Simulation summary

ωB97M-V//ωB97X-D3(BJ) run on gas-phase reaction Al(CH3CH(CH3)O)(CH3)2 + CF3 → Al(CH3CH(CH2)O)(CH3)2 + CHF3, an abstraction finished: H(products) − H(reactants) at 298 K = -16.4 kJ/mol, reaction Gibbs energy ΔrG at 100 °C and 1 bar = -14.8 kJ/mol, reaction Gibbs energy ΔrG at 200 °C and 1 bar = -14.7 kJ/mol, reaction Gibbs energy ΔrG at 300 °C and 1 bar = -14.7 kJ/mol, reaction Gibbs energy ΔrG at 400 °C and 1 bar = -14.8 kJ/mol